Simulation summary

rhombohedral sodium yttrium tetrafluoride in R-3m, #166, substitutional O on the F site (10-fold site), 25% O by GGA-PBE -> net spin magnetisation per cell 1 μB, maximum atom-resolved spin moment 0.662 μB
rhombohedral bismuth iron oxide, neutral O self-interstitial, 30-atom cell by DFT-LDA -> net spin magnetisation per cell 0.000 μB, maximum atom-resolved spin moment 3.845 μB
SrPbTi2O6 in P4mm, Cl substituting for O (4-fold site), 8.33% Cl by LDA+U -> net spin magnetisation per cell 1 μB, maximum atom-resolved spin moment 0.752 μB
orthorhombic scandium orthotantalate in Cmmm, #65, neutral Sc antisite on the Ta site, 24-atom cell by WC (remark: doubtful: the moment doesn't fit the electron count, so bands are partly filled on this k-mesh) -> net spin magnetisation per cell 0.625 μB, maximum atom-resolved spin moment 0.103 μB
tetragonal KNa2AsO4 in I-42m, #121, substitutional Si on the As site, 1 in 4 by r²SCAN -> net spin magnetisation per cell 1 μB, maximum atom-resolved spin moment 0.197 μB
rhombohedral In7As6Sb in R3m, #160, substitutional Hg on the In site (site 1 of 7), 14.3% Hg by PBE+D3(BJ) (remark: doubtful) -> net spin magnetisation per cell 0.242 μB, maximum atom-resolved spin moment 0.097 μB
tetragonal HfSnO4 in P-4m2, #115, substitutional Ta on the Sn site, 1 in 4 by GGA-PBE (remark: doubtful) -> net spin magnetisation per cell 0.003 μB, maximum atom-resolved spin moment 0.002 μB
tetragonal Lu2NbVO8 in I-4, #82, neutral Lu-site vacancy (site 1 of 2), 24-atom cell by GGA-PBEsol -> net spin magnetisation per cell 3 μB, maximum atom-resolved spin moment 0.256 μB
Pt3SSe5, substitutional P on the S site in a sheet, 1 in 4 by DFT-LDA -> net spin magnetisation per cell 1 μB, maximum atom-resolved spin moment 0.407 μB
orthorhombic GeSi3O8 in Cmmm, #65, substitutional B on the Si site (site 1 of 2), 1 in 12 by GGA-PBEsol (remark: doubtful: the moment doesn't fit the electron count, so bands are partly filled on this k-mesh) -> net spin magnetisation per cell 0.864 μB, maximum atom-resolved spin moment 0.144 μB
tetragonal aluminium orthovanadate in I-4m2, #119, substitutional Zn on the Al site, 1 in 5 by GGA-PBE -> net spin magnetisation per cell 1 μB, maximum atom-resolved spin moment 0.141 μB
rhombohedral BeGeS3 in R3m, #160, substitutional B on the Ge site, 1 in 7 by PBE+D3(BJ) -> net spin magnetisation per cell 1 μB, maximum atom-resolved spin moment 0.091 μB
triclinic Bi4S3Te3 in P-1, #2, neutral Bi antisite on the Te site (6-fold site), 30-atom cell by r2SCAN+D3(BJ)-ATM (remark: doubtful) -> net spin magnetisation per cell 0.167 μB, maximum atom-resolved spin moment 0.036 μB
orthorhombic disilver sulfide in Cmcm, #63, substitutional Sb on the S site, 1 in 8 by GGA-PBE (remark: doubtful) -> net spin magnetisation per cell 0.164 μB, maximum atom-resolved spin moment 0.022 μB
monoclinic SiGe5N8 in Pm, #6, neutral Ge-site vacancy (site 4 of 5), 42-atom cell by r2SCAN+D3(BJ) -> net spin magnetisation per cell 4 μB, maximum atom-resolved spin moment 0.666 μB
trigonal In2AlGaTe4 in P3m1, #156, substitutional Ge on the Al site, 1 in 4 by r2SCAN+D3(BJ) (remark: doubtful: the moment doesn't fit the electron count, so bands are partly filled on this k-mesh) -> net spin magnetisation per cell 0.557 μB, maximum atom-resolved spin moment 0.100 μB